compound  space group  system  method  remark  result
Ga2TeSe  R3m  -  CHGNet 0.3.0+D3(BJ) (machine-learned potential)  -  mean atomic volume 26.4 Å3/atom
AlBN2  Amm2  -  PBE0@PBE  -  calculated energy band gap 4.86 eV
SnGe2Bi3Sb3Se12  -  sheet  GGA-PBE  -  E_vac − E_F 5.52 eV
InTi2N3  P-3m1  substitutional S on the N site (S(N)) (next to 3 In and 3 Ti), 1 out of 12  rVV10  doubtful: it includes the strain energy of another functional's geometry  substitution energy E_sub 1.26 eV
B1 yttrium nitride  -  (110) slab, slab thickness = 3.5 Å  GGA-PBEsol  doubtful: it includes the strain energy of another functional's geometry  surface energy 1.73 J m-2
Li5NaP2  P3m1  (11-20) slab, slab thickness = 10.8 Å  DFT-LDA  -  VBM depth below vacuum 3.63 eV
Mg3NF3  Pm-3m  neutral vacant F site (Va(F)), 28-atom host supercell, chemical potentials taken from the elemental phases  GGA-PBEsol  -  energy of formation 6.56 eV
MoW2Si6  -  film, in (001) orientation,, film thickness ca. 10 Å, Miller indices {100} in the underlying tetragonal lattice, Hf substitution at the outermost W positions  GGA-PBEsol  -  net magnetic moment μ 0.00 μB/atom
EuSrSi3Ge  Imm2  -  PET-OMat-S (machine-learned potential)  -  E_f -0.44 eV/atom
Mo2W3  C2/m  (100) slab, slab thickness = 3.5 Å  GGA-PBE  -  surface energy 3.39 J m-2
Ru2CrLi  Fm-3m  -  r²SCAN  -  density of states within about 0.4 eV of the Fermi energy 0.719 states/eV per atom
ZrTiSe4  -  Cl substituting for Se (next to 2 Ti and 1 Zr) in a sheet, 1 in 24  PET-OMat-S (machine-learned potential)  -  substitution energy E_sub -1.18 eV